Computed values

film of Ti5Si4 (100) on trigonal La2O3 (0001) by r²SCAN+rVV10 with HSE06 band edges (remark: this method failed a lab check: a barrier's change between two metals on one substrate) => n-type barrier height 1.68 eV, p-type barrier height 3.60 eV
Fm-3m ZrN(100) on Fm-3m RbCl(100) by r²SCAN+rVV10 with HSE06 band edges (remark: this method failed a lab check: a barrier's change between two metals on one substrate) => n-type barrier height 0.241 eV, p-type barrier height 6.05 eV
TiAl/AlP (110) by r²SCAN with HSE06 band edges (remark: this method failed a lab check: a barrier's change between two contacts on one III–V crystal; this method failed a lab check: a barrier's change between two nitrides or other such compounds on Si or Ge) => n-type barrier height 0.451 eV, p-type barrier height 1.81 eV
Fe(110) on HfO2(210) (polar orthorhombic hafnia structure) by r²SCAN+rVV10 with HSE06 band edges => n-type barrier height 2.28 eV
interface between Rh (001) and Zr-terminated CaZrO3 (010) by r²SCAN+rVV10 with HSE06 band edges => n-type barrier height 2.74 eV
film of LiPd (10-11) on BAsO4 (100) by r²SCAN+rVV10 with HSE06 band edges (remark: this method failed a lab check: a barrier's change between two metals on one substrate) => n-type barrier height 1.31 eV, p-type barrier height 5.44 eV
film of Pt (110) on NaInSe2 (10-14) by r²SCAN+rVV10 with HSE06 band edges (remark: this method failed a lab check: a barrier's change between two metals on one substrate) => n-type barrier height 0.0809 eV, p-type barrier height 1.70 eV
Cr/InGaP2 (110) by r²SCAN with HSE06 band edges (remark: this method failed a lab check: a barrier's change between two contacts on one III–V crystal; this method failed a lab check: a barrier's change between two nitrides or other such compounds on Si or Ge) => n-type barrier height 0.732 eV, p-type barrier height 1.00 eV
film of Al (100) on BaSiO3 (001) by r²SCAN+rVV10 with HSE06 band edges (remark: this method failed a lab check: a barrier's change between two metals on one substrate) => n-type barrier height 1.57 eV, p-type barrier height 4.89 eV
film of HfC (100) on RbF (100) by r²SCAN+rVV10 with HSE06 band edges (remark: this method failed a lab check: a barrier's change between two metals on one substrate) => n-type barrier height 2.20 eV, p-type barrier height 5.55 eV
film of Ni3Sn4 (20-1) on HfSiO4 (100) by r²SCAN+rVV10 with HSE06 band edges (remark: this method failed a lab check: a barrier's change between two metals on one substrate) => n-type barrier height 2.54 eV, p-type barrier height 4.75 eV
film of W2C (101) on PbZrO3 (011) by r²SCAN+rVV10 with HSE06 band edges (remark: this method failed a lab check: a barrier's change between two metals on one substrate) => n-type barrier height 1.23 eV, p-type barrier height 2.30 eV